Computed values

* orthorhombic MgZn6Ga (Pmm2): r2SCAN meta-GGA electrons per atom (filled shells, Zn 3d) 10, band centre from the Fermi level (filled shells, Zn 3d) -7.87 eV, electrons per atom (filled shells, Ga 4s) 1.7, band centre from the Fermi level (filled shells, Ga 4s) -6.16 eV, electrons per atom (filled shells, Ga 4p) 3.2, band centre from the Fermi level (filled shells, Ga 4p) -3.57 eV